Calculated properties

[r²SCAN+rVV10] trigonal SnGeSe3 (P-31m, #162): mass density = 5.476 g/cc, average nearest-neighbour interatomic distance = 2.469 Å, cell parameter a = 6.676 Å, c-axis length = 6.728 Å, mean first-shell distance at the Se site = 2.362 Å
[DFT (PBEsol)] RuAu6Al (P4/mmm): mass density = 16.71 g/cc, average nearest-neighbour interatomic distance = 2.797 Å, cell parameter a = 4.164 Å, c-axis length = 7.510 Å, mean distance between the ruthenium site and the 12 closest atoms = 2.858 Å
[r2SCAN meta-GGA] Cd3Se2Te (P2/m): mass density = 6.911 g/cc, average nearest-neighbour interatomic distance = 2.848 Å, cell parameter a = 7.164 Å, lattice constant b = 4.113 Å, c-axis length = 10.16 Å, β (conventional cell) = 90.19 degrees
[HSE06 hybrid DFT] triclinic Mg2HgZnSeTe3 (P1, #1): mass density = 5.179 g/cc, average nearest-neighbour interatomic distance = 2.634 Å, cell parameter a = 7.704 Å, lattice constant b = 7.721 Å, c-axis length = 8.895 Å
[r2SCAN meta-GGA] HfPdPtAl (F-43m): mass density = 12.87 g/cc, average nearest-neighbour interatomic distance = 2.770 Å, cell parameter a = 6.397 Å, mean distance between the platinum site and the 8 closest atoms = 2.770 Å
[r2SCAN meta-GGA] orthorhombic PbBF5 (Pmn21, #31): mass density = 6.051 g/cc, average nearest-neighbour interatomic distance = 1.718 Å, cell parameter a = 4.896 Å, lattice constant b = 8.197 Å, c-axis length = 4.280 Å, mean distance between the lead site and the 11 closest atoms = 2.715 Å
[r2SCAN meta-GGA] tetragonal WP (I41md, #109): mass density = 12.32 g/cc, average nearest-neighbour interatomic distance = 2.456 Å, cell parameter a = 3.220 Å, c-axis length = 11.17 Å, shortest W nearest-neighbor distance = 2.456 Å; vs measured: WP (Pnma): density 12.4 g/cm³
[r2SCAN meta-GGA] BaAg2SnSe4 (P2): mass density = 5.949 g/cc, average nearest-neighbour interatomic distance = 2.664 Å, cell parameter a = 7.305 Å, lattice constant b = 8.191 Å, c-axis length = 7.350 Å, β (conventional cell) = 91.22 degrees; vs measured: BaAg2SnSe4 (orthorhombic, I222): density 5.941 g/cm³ (calculated from X-ray cell)
[r2SCAN meta-GGA] monoclinic HfNb2Si3Ge3 (C2, #5): mass density = 7.787 g/cc, average nearest-neighbour interatomic distance = 2.638 Å, cell parameter a = 4.944 Å, lattice constant b = 8.514 Å, c-axis length = 6.753 Å, β (conventional cell) = 90.00 degrees
[HSE06 hybrid DFT] AgBaCoH6 (F-43m): mass density = 5.117 g/cc, average nearest-neighbour interatomic distance = 1.785 Å, cell parameter a = 7.384 Å, mean distance between the silver site and the 12 closest atoms = 2.628 Å
[r2SCAN meta-GGA] orthorhombic Au3AgIn3Bi2 (C2221, #20): mass density = 10.74 g/cc, average nearest-neighbour interatomic distance = 2.836 Å, cell parameter a = 6.791 Å, lattice constant b = 19.73 Å, c-axis length = 6.744 Å
[r2SCAN meta-GGA] Cd2PbSiBi4 (I-42m): mass density = 7.336 g/cc, average nearest-neighbour interatomic distance = 2.793 Å, cell parameter a = 6.648 Å, c-axis length = 13.28 Å, mean distance between the bismuth site and the 4 closest atoms = 2.883 Å
[r2SCAN meta-GGA] orthorhombic Sr2LuInTe4 (Imma, #74), ordered C2/m structure with 62% unlike-atom pairs: mass density = 5.863 g/cc, average nearest-neighbour interatomic distance = 3.168 Å, cell parameter a = 9.153 Å, lattice constant b = 12.99 Å, c-axis length = 9.295 Å
[r2SCAN meta-GGA] Pb2Cd3SnS6 (P3m1): mass density = 6.396 g/cc, average nearest-neighbour interatomic distance = 2.828 Å, cell parameter a = 4.016 Å, c-axis length = 19.76 Å, mean distance between the sulfur site and the 6 closest atoms = 2.846 Å
[r2SCAN meta-GGA] cubic LuCr4Cu3O12 (Im-3, #204) (remark: doubtful): mass density = 6.728 g/cc, average nearest-neighbour interatomic distance = 1.948 Å, cell parameter a = 7.230 Å, mean distance between the chromium site and the 6 closest atoms = 1.914 Å
[DFT (PBEsol)] BaRuCoO6 (P-31m): mass density = 5.202 g/cc, average nearest-neighbour interatomic distance = 1.959 Å, cell parameter a = 5.108 Å, c-axis length = 11.11 Å, mean distance between the barium site and the 6 closest atoms = 2.665 Å
[r2SCAN meta-GGA] tetragonal MgSiBi2 (P4/mmm, #123): mass density = 7.739 g/cc, average nearest-neighbour interatomic distance = 3.212 Å, cell parameter a = 3.901 Å, c-axis length = 6.632 Å, mean distance between the silicon site and the 10 closest atoms = 3.227 Å
[DFT (PBEsol)] tetragonal TiPd3 (I4/mmm, #139): mass density = 10.49 g/cc, average nearest-neighbour interatomic distance = 2.739 Å, cell parameter a = 3.874 Å, c-axis length = 7.746 Å, mean distance between the titanium site and the 12 closest atoms = 2.739 Å
[HSE06 hybrid DFT] monoclinic K2Te5 (C2/m, #12): mass density = 4.449 g/cc, average nearest-neighbour interatomic distance = 3.046 Å, cell parameter a = 11.29 Å, lattice constant b = 9.119 Å, c-axis length = 5.771 Å, β (conventional cell) = 115.8 degrees
[HSE06 hybrid DFT] KTlCdHfS4 (I222): mass density = 5.246 g/cc, average nearest-neighbour interatomic distance = 2.650 Å, cell parameter a = 6.621 Å, lattice constant b = 7.941 Å, c-axis length = 7.979 Å, mean distance between the hafnium site and the 4 closest atoms = 2.397 Å
[r2SCAN meta-GGA] triclinic SrCdGe2As4 (P1, #1): mass density = 5.207 g/cc, average nearest-neighbour interatomic distance = 2.546 Å, cell parameter a = 6.726 Å, lattice constant b = 6.841 Å, c-axis length = 14.12 Å, mean distance between the strontium site and the 4 closest atoms = 3.171 Å
[r2SCAN meta-GGA] monoclinic Hf4Zn2Ga5 (P2/m, #10): mass density = 10.42 g/cc, average nearest-neighbour interatomic distance = 2.670 Å, cell parameter a = 6.932 Å, lattice constant b = 3.040 Å, c-axis length = 9.051 Å, β (conventional cell) = 94.65 degrees
[r2SCAN meta-GGA] Hf2VWC4 (C2/m): mass density = 12.12 g/cc, average nearest-neighbour interatomic distance = 2.187 Å, cell parameter a = 10.45 Å, lattice constant b = 3.138 Å, c-axis length = 5.432 Å, β (conventional cell) = 100.0 degrees
[r2SCAN meta-GGA] hexagonal ScTiPd (P-62m, #189): mass density = 5.911 g/cc, average nearest-neighbour interatomic distance = 2.610 Å, cell parameter a = 6.564 Å, c-axis length = 4.500 Å, mean first-shell distance at the Pd site = 2.665 Å
[DFT (PBEsol)] CaMg2Ag4 (I4/mmm): mass density = 6.252 g/cc, average nearest-neighbour interatomic distance = 2.805 Å, cell parameter a = 7.049 Å, c-axis length = 5.561 Å, mean distance between the calcium site and the 20 closest atoms = 3.481 Å
[r2SCAN meta-GGA] cubic IrRu3 (Pm-3m, #221): mass density = 14.95 g/cc, average nearest-neighbour interatomic distance = 2.689 Å, cell parameter a = 3.803 Å, mean distance between the ruthenium site and the 12 closest atoms = 2.689 Å
[r²SCAN+D3(BJ)] rhombohedral YAuSTe (R-3m, #166): mass density = 7.002 g/cc, average nearest-neighbour interatomic distance = 2.698 Å, cell parameter a = 4.487 Å, mean distance between the yttrium site and the 4 closest atoms = 2.763 Å
[r2SCAN meta-GGA] trigonal TiRu2MoN4 (P3m1, #156): mass density = 8.233 g/cc, average nearest-neighbour interatomic distance = 2.041 Å, cell parameter a = 2.906 Å, c-axis length = 11.08 Å, mean distance between the titanium site and the 6 closest atoms = 2.133 Å
[rVV10] monoclinic NbMn2O6 (C2/m, #12): mass density = 4.776 g/cc, average nearest-neighbour interatomic distance = 1.950 Å, cell parameter a = 10.44 Å, lattice constant b = 3.019 Å, c-axis length = 6.716 Å, β (conventional cell) = 100.9 degrees
[HSE06 hybrid DFT] monoclinic K3RhClF5 (Cm, #8): mass density = 2.587 g/cc, average nearest-neighbour interatomic distance = 2.205 Å, cell parameter a = 11.01 Å, lattice constant b = 6.223 Å, c-axis length = 6.703 Å, β (conventional cell) = 101.4 degrees
[r2SCAN meta-GGA] monoclinic Ca2P2O7 (C2/m, #12): mass density = 2.940 g/cc, average nearest-neighbour interatomic distance = 1.672 Å, cell parameter a = 6.874 Å, lattice constant b = 9.127 Å, c-axis length = 4.659 Å, β (conventional cell) = 100.8 degrees; vs measured: Ca2P2O7 (phase not stated): density 3.09 g/cm³ (288 to 298 K)
[r2SCAN meta-GGA] orthorhombic ZnPt4Ni2Pd2 (Imm2, #44): mass density = 15.40 g/cc, average nearest-neighbour interatomic distance = 2.632 Å, cell parameter a = 3.857 Å, lattice constant b = 8.144 Å, c-axis length = 8.071 Å, mean distance between the zinc site and the 12 closest atoms = 2.683 Å